Computed values

pristine (111) facet of Cu, ordered monolayer of the thiol C7H8S (R-SH → RS* + ½ H2, R = benzyl), packing density 4.55 molecules/nm², 2 per supercell by BEEF-vdW on rev-vdW-DF2 geometries (remark: not checked against measurements) => work function of the bare surface 4.99 eV